DFT results

We ran PET-OMat-S+D3(BJ) (machine-learned potential) on WMoS2Se2 (space group P-6m2) and found that its lowest zone-center optical phonon frequency (negative if imaginary) is 24.28 1/cm.
When Ge$_2$Nb (space group I4/mmm) (pressurized to 3 GPa) is calculated with PW91, the average volume per atom is 16.3 Å^3/atom.
We ran r2SCAN on pyrite-type MgTe$_2$ ((111) in-plane biaxial strain of +1.5%) and found that its effective mass of electrons is 0.56 m_0.
When BaCaTi$_{2}$O$_{6}$ (space group P4/mmm) (+0.5% biaxial strain in the (001) plane) is calculated with rigid-ion Morse (force field), the strain energy is 0.503 meV atom⁻¹ and the average in-plane stress (tensile positive) is 1.279 GPa.
When CN$_2$Ta$_2$Ti (space group P$\bar{3}$m1) is calculated with WC, the density of electronic states g(E) within roughly 0.2 eV on either side of the Fermi level is 0.401 states/eV per atom.
When N$_4$NbTaZr$_2$ (space group P$\bar{6}$m2) is calculated with PBE, the bulk modulus B is 282 GPa.
When PtS$_2$Se$_2$Ti (space group P2/m) is calculated with rev-vdW-DF2 (remark: doubtful: the gap is so narrow that the bands may be inverted), the effective mass of electrons is 0.32 m_0.
When Ca3ZnF8 (space group Cmmm) is calculated with PBEsol, the formation energy from the elements is -3.49 eV per atom.
When anatase-type O$_2$Zr is calculated with LDA, the lattice parameter a is 3.976 Å, the c is 10.60 Å, the density is 4.883 g/cm³ and the mean nearest-neighbour distance is 2.054 Å. In experiments on O2Zr (phase not stated), the density is 6.1 g/cm³ (structural zirconia ceramic).
When O$_9$RuSr$_3$TiZr (space group P3m1) (-2.4% [0001] uniaxial strain) is calculated with LDA+U (remark: doubtful: the average over energy may be far from the value at the Fermi level itself, and can even change the other way), the density of electronic states g(E) within roughly 0.4 eV on either side of the Fermi level is 0.245 states/eV per atom and the spin polarization P close to the Fermi level is -37.01 %.
When Mo$_2$S$_2$Sb (space group P2$_1$/m) ((001) in-plane biaxial strain of -3%) is calculated with PBE, the density of electronic states g(E) within roughly 0.2 eV on either side of the Fermi level is 0.357 states/eV per atom, the strain energy is 19.92 meV atom⁻¹ and the average in-plane stress (tensile positive) is -5.667 GPa.
We ran PBEsol on CoMnSe (space group F$\bar{4}$3m) and found that its lowest zone-center optical phonon frequency (negative if imaginary) is 191.4 1/cm.
We ran PBE on N$_2$NbTa (space group Pmmn) and found that its density of electronic states g(E) within roughly 0.4 eV on either side of the Fermi level is 0.180 states/eV per atom.
When elpasolite-type AgCs$_2$F$_6$In is calculated with PBEsol, the density is 5.465 g/cm³, the mean nearest-neighbour distance is 2.345 Å, the lattice parameter a is 9.013 Å and the F-site bond length averaged over the 2 nearest neighbours is 2.253 Å.
When Ba$_2$O$_6$TiZr (space group Fm$\bar{3}$m) is calculated with PBEsol, the average volume per atom is 13.6 Å^3/atom.
We ran PBEsol on Al$_2$AsSb (space group P$\bar{4}$m2) and found that its hole effective mass (harmonic mean over directions) is 0.184 m_0, its shear modulus (VRH average) is 33.18 GPa, its Hill Young's modulus E$_H$ is 84.39 GPa, its c$_{11}$ is 112.5 GPa and its c$_{12}$ is 26.22 GPa.
When AsBiGaIn (space group P3m1) (in the unit cell of InGaAsSb) is calculated with PBE, the mean nearest-neighbour distance is 2.643 Å and the Bi-site bond length averaged over the 4 nearest neighbours is 2.814 Å.
When C$_5$Si$_4$Sn (space group I$\bar{4}$m2) is calculated with r2SCAN, the effective mass of electrons is 0.29 m_0.
When AgGaSSe (space group P$\bar{6}$m2) is calculated with LDA (remark: doubtful: it includes the strain energy of another functional's geometry), the formation energy from the elements is -0.10 eV per atom.
We ran PBE on orthorhombic La$_2$O$_7$Ti$_2$ (space group Cmc2$_1$) (shear strain of +4.5% between the [001] and [100] directions) and found that its strain energy is 8.379 meV atom⁻¹ and its shearing stress is 4.572 GPa.
We ran PET-MAD-S 1.6 (machine-learned potential) on STe$_4$Zn$_5$ (space group R3m) and found that its lowest zone-center optical phonon frequency (negative if imaginary) is 32.59 1/cm.
When WCrN (space group P4/nmm) is calculated with WC, the density of electronic states g(E) within roughly 0.2 eV on either side of the Fermi level is 0.524 states/eV per atom.
When a two-dimensional crystal of Mo$_3$S$_8$W (uniaxially strained by +3% along a shortest lattice vector) is calculated with r2SCAN, the in-plane transverse strain is -0.776 %.
When In2Ga2P3As (space group Pmm2) (+1% uniaxial strain along [100]) is calculated with PBEsol, the hole effective mass (harmonic mean over directions) is 0.114 m_0, the strain energy is 0.694 meV atom⁻¹ and the stress along the uniaxial loading direction (positive for tension) is 0.998 GPa.